First-principles data

At the r²SCAN+rVV10 level, a freestanding Hf<sub>0.5</sub>Zr<sub>0.5</sub>O<sub>2</sub> membrane with (001) faces and 6 cation layers, derived from the polar oIII polymorph (Pca2_1) (polar axis c, Hf and Zr in alternate planes, with 1 HCl taken up on each face per 26 Å² cell, faces named by its polarization as cut) (remark: not checked against measurements; the film left that phase as it relaxed, and what it became depends on the search) shows a slab energy in excess of the bulk crystal and free HCl at 0 K, divided by the total area of both surfaces of 0.482 J m-2 and an E<sub>form</sub> from bulk monoclinic P21/c and free molecular HCl at 0 K of 171.9 meV per cation.
At the r²SCAN+rVV10 level, a free-standing (101) film of 8 cation layers cut from polar orthorhombic (Pca21) HfO2 (polar axis c, at -1.5% biaxial strain, bare) (remark: not checked against measurements; includes the effect of the field from its faces' net charge; it may have no barrier to the lower form; only metastable) shows a surface excess energy per unit area, averaged over both sides and referenced to the equally strained crystal of 2.419 J m-2, a total energy minus that of the strain-free bulk P21/c structure of 731.6 meV per cation and an energy relative to the most stable structure found for this film of 28 meV per cation.
At the one-shot HSE06 on r²SCAN+rVV10 orbitals and geometries level, a Pbcn ZrO<sub>2</sub> (100) slab in vacuum (6 cation layers) (indexed on a 5.0 × 5.6 × 5.2 Å cell, in-plane lattice relaxed, with areas as cut, bare) (remark: not checked against measurements; the Pbcn crystal isn't quite a minimum; the film left that phase as it relaxed, and what it became depends on the search) shows a surface excess energy per unit area relative to the parent crystal, averaged over both sides of 1.178 J m-2 and an energy with respect to the bulk monoclinic (P21/c) phase of 465.2 meV per cation.